Measurements on In2O3 (Ia-3) find a band gap of 2.8 eV (cubic, direct) and an optical gap of 3.75 eV (direct, undoped). With DFT-HSE06, we obtain for bixbyite indium sesquioxide (Ia-3) a calculated Eg (direct) of 2.60 eV and a calculated energy gap including spin-orbit interaction of 2.59 eV.

With HSEsol, we obtain for Ga2ZrSe4 (P3m1) a magnetization M of 0.00 Bohr magnetons per atom.

Calculations on Ho14Si3As13 (P-3m1) with DFT-r2SCAN yield a modulus of elasticity in shear of 58 GPa and a Young's modulus of elasticity of 141 GPa.

With DFT-r2SCAN, we obtain for CaBi2O6 (P321) a formation energy from the elements of -1.49 eV/atom.

Calculations on TiNi2Pd (P4/mmm) with DFT-r2SCAN yield a calculated band gap Eg of 0.00 eV.

Calculations on V_O in zircon-type hafnium orthosilicate with r2SCAN, against HSE06's band edges yield an EC − ED of 4.18 eV, an acceptor transition level relative to the valence band maximum of 6.24 eV and an ionisation energy of the defect's deepest level with respect to the closer band edge of 3.06 eV.

Calculations on Mn12BP23 (P1) with DFT-r2SCAN yield an atomic volume of 13.7 Å³/atom.

Experiment gives InGaO3 (β-Ga2O3 type, C2/m) a band gap of 3.3 eV (approximate). With DFT-HSE06, we obtain for hexagonal InGaO3 (P63/mmc) a calculated Eg (direct) of 3.54 eV, a calculated energy gap including spin-orbit interaction of 3.31 eV, a ρ_calc of 6.73 g/cm³ and an energy relative to competing phases of 10 meV/atom.

With DFT-r2SCAN, we obtain for Sc3InHfN5 (R3m) a K0 of 220 GPa.

Calculations on Co13Ge3 (Pm-3m) with DFT-r2SCAN yield a formation energy from the elements of 0.00 eV/atom.

Calculations on the (010) surface of Cs2Ge2SiO7 (Cc) with r2SCAN+rVV10 yield a specific surface energy of 0.37 J/m^2.

Calculations on the (211) surface of ZrTaRu2 (Fm-3m) with r2SCAN+rVV10 yield a WF of 3.92 eV.

Calculations on RaSn12Te13 (R-3) with r2SCAN+rVV10 yield an atomic volume of 33.0 Å³/atom.

With r2SCAN+rVV10, we obtain for LiAg3HfTe4 (P-43m) a calculated Eg (direct) of 2.23 eV.

With DFT-r2SCAN, we obtain for the (110) surface of CaGaAlO4 (Imma) a specific surface energy of 0.78 J/m^2.

Calculations on La2ThV2N6 (I4/mmm) with DFT-PBEsol yield a magnetization M of 0.00 Bohr magnetons per atom.